Ni$_5$PdSe$_2$Te$_6$ (R3m, no. 160), biaxially strained by +1% in the (0001) plane by r2SCAN meta-GGA -> electronic DOS in a window of about ±0.4 eV centered on the Fermi energy 0.596 states/eV per atom, strain energy 1.387 meV per atom, mean in-plane stress (negative in compression) 1.160 GPa
RbTe$_3$ (C2/m, no. 12) by r2SCAN meta-GGA (remark: doubtful: it includes the strain energy of another functional's geometry) -> formation enthalpy -0.5 eV/atom